Calculated properties

ScGeNO2 (Imma) / r2SCAN / V/N: 10.1 Å3/atom
LiNiAs (F-43m) / r2SCAN / elastic stiffness constant C44: 35.83 GPa / Voigt-Reuss-Hill Poisson ratio ν_VRH: 0.343 / polycrystalline longitudinal sound velocity: 5.051 km/s / polycrystalline transverse sound velocity: 2.472 km/s / Debye temperature derived from elastic moduli: 342.7 K
VFePd4 (Cmmm) / PBEsol+DMFT / largest long-lived d-shell local moment in the paramagnetic state: 2.274 μ_B / largest equal-time local magnetic moment of any d shell: 2.614 μ_B
GaSCl (Amm2), ε_biax = +1.5% in the (001) plane / HSE06+BSE / binding energy Eb of the lowest-energy direct exciton: 0.926 eV / photon energy of the first optically allowed exciton resonance: 3.507 eV / refractive index n at 589 nm with electron-hole interaction: 2.146